{"compound": "Ir3NiGa2", "space_group": "P-3m1", "method": "DFT-PBEsol", "density of states within about 0.2 eV of the Fermi level [states/eV per atom]": 0.830}
{"compound": "Rh5GaAs", "space_group": "P4/mmm", "method": "rVV10", "density of states within about 0.2 eV of the Fermi level [states/eV per atom]": 0.918}
{"compound": "Pd2Pt2Cu", "space_group": "Cmcm", "method": "HSEsol", "density of states within about 0.2 eV of the Fermi level [states/eV per atom]": 0.945}
{"compound": "Ti3SbO2", "space_group": "P-3m1", "system": "at 12 GPa", "method": "LDA+U", "density of states within about 0.2 eV of the Fermi level [states/eV per atom]": 0.762}